DFT results

- rhombohedral ZnIn4N4S (R3m), +1% biaxial strain in the (0001) plane: DFT-r2SCAN strain component in the direction normal to (0001) -0.652 %
- GeSi5C5Sn (P3m1), -0.8% biaxial strain in the (0001) plane: DFT-r2SCAN strain component in the direction normal to (0001) 0.280 %
- trigonal CaVZnF6 (P312), +2.4% biaxial strain in the (0001) plane: DFT-HSE06 strain component in the direction normal to (0001) -3.556 %
- rhombohedral Pb2CdSn2S5 (R-3m), -0.75% biaxial strain in the (0001) plane: DFT-r2SCAN strain component in the direction normal to (0001) 0.776 %
- GaAlB2N4 (R3m), -0.5% biaxial strain in the (0001) plane: DFT-r2SCAN strain component in the direction normal to (0001) 0.151 %
- rhombohedral In5Al2P4As3 (R3m), +1.6% biaxial strain in the (0001) plane: DFT-HSE06 strain component in the direction normal to (0001) -0.855 %
- HfTe2 (P63mc), -2% biaxial strain in the (0001) plane: r²SCAN+rVV10 strain component in the direction normal to (0001) 1.011 %
- 1T-SiTe2, +1.2% biaxial strain in the (0001) plane: r²SCAN+rVV10 strain component in the direction normal to (0001) -0.891 %
- Ca2SSe (R-3m), +1.5% biaxial strain in the (0001) plane: DFT-r2SCAN strain component in the direction normal to (0001) -1.049 %
- rhombohedral Al5PBi2Sb2 (R3m), +1.6% biaxial strain in the (0001) plane: DFT-r2SCAN strain component in the direction normal to (0001) -0.775 %
- NiAs-type AlAs (P63/mmc), +1.2% biaxial strain in the (0001) plane: DFT-r2SCAN strain component in the direction normal to (0001) -0.642 %
- rhombohedral BaCa2SeO6 (R-3), +1% biaxial strain in the (0001) plane: DFT-r2SCAN strain component in the direction normal to (0001) -0.544 %